According to DFT-PBEsol, Ge2O3 (P21/c) has an average electron effective mass of 0.89 m0.
At the DFT-r2SCAN level, HfZrO4 (Pc) (-1% biaxial strain in the (001) plane) (remark: doubtful) shows an average electron effective mass of 2.06 m0.
According to DFT-PBE, ordered AlAs0.5Sb0.5 (P3m1) has an average electron effective mass of 0.13 m0.
At the DFT-PBEsol level, cubic LAO (Pm-3m) (+1.6% biaxial strain in the (001) plane) shows an average electron effective mass of 0.51 m0.